First-principles data

gas-phase dissociation SiMe3(NHtBu) → SiMe2(NHtBu) + CH3 by B2GP-PLYP-D3(BJ)//ωB97X-D3(BJ) (remark: not checked against measurements) -> bond dissociation energy (BDE) at 0 K 3.79 eV
gas-phase dissociation GaMe2(NMe3) → GaMe(NMe3) + CH3 by B2GP-PLYP-D3(BJ)//ωB97X-D3(BJ) (remark: not checked against measurements) -> bond dissociation energy (BDE) at 0 K 1.66 eV
gas-phase dissociation WF5(NHMe) → WF5 + NHMe by PBE0-D3(BJ)//ωB97X-D3(BJ) (remark: not checked against measurements) -> bond dissociation energy (BDE) at 0 K 3.22 eV
vapor-phase Si(OH)4 splitting into neutral Si(OH)3 and OH fragments by ωB97M-V//ωB97X-D3(BJ) (remark: not checked against measurements) -> bond dissociation energy (BDE) at 0 K 5.91 eV
gas-phase dissociation GaMe2(CH2tBu) → GaMe2 + CH2tBu by B2GP-PLYP-D3(BJ)//ωB97X-D3(BJ) (remark: not checked against measurements) -> bond dissociation energy (BDE) at 0 K 3.10 eV
the gas-phase dissociation SiF3(OH) → SiF3 + OH by CCSD(T)//ωB97X-D3(BJ) (remark: not checked against measurements) -> bond dissociation energy (BDE) at 0 K 6.00 eV
gas-phase dissociation NiH(dmap) → Ni(dmap) + H, dmap: 1-dimethylamino-2-propoxo by ωB97M-V//ωB97X-D3(BJ) (remark: not checked against measurements) -> bond dissociation energy (BDE) at 0 K 2.83 eV
gas-phase dissociation Mg(NMe2)2 → Mg(NMe2) + NMe2 by PBE0-D3(BJ)//ωB97X-D3(BJ) (remark: not checked against measurements) -> bond dissociation energy (BDE) at 0 K 2.63 eV
the gas-phase dissociation SiMe3(NEt2) → SiMe3 + NEt2 by CCSD(T)//ωB97X-D3(BJ) (remark: not checked against measurements) -> bond dissociation energy (BDE) at 0 K 4.10 eV
the gas-phase dissociation TeMe(NCO) → Te(NCO) + CH3 by r2SCAN-D4//ωB97X-D3(BJ) (remark: not checked against measurements) -> bond dissociation energy (BDE) at 0 K 2.05 eV
the gas-phase dissociation CoCl(CO) → CoCl + CO by B2GP-PLYP-D3(BJ)//ωB97X-D3(BJ) (remark: not checked against measurements; spin-contaminated; an electronic state is unsure) -> bond dissociation energy (BDE) at 0 K 2.66 eV
gas-phase dissociation GaMeEt → GaEt + CH3 by r2SCAN-D4//ωB97X-D3(BJ) (remark: not checked against measurements) -> bond dissociation energy (BDE) at 0 K 1.49 eV